{"compound": "amorphous In2O3", "system": "O atom (bonded to 4 In at 2.14 to 2.25 Å), defect-free, quenched sample 4", "method": "LAK on r²SCAN geometries", "remark": "such values missed their lab check; a learned potential made the glass", "quadrupole coupling C_Q of ¹⁷O [MHz]": 2.43}